Computed values

PBEsol gives Ru<sub>2</sub>SrS<sub>4</sub>O<sub>2</sub> (C2, monoclinic) a mean distance from the Sr site to its 2 nearest neighbours of 2.433 Å.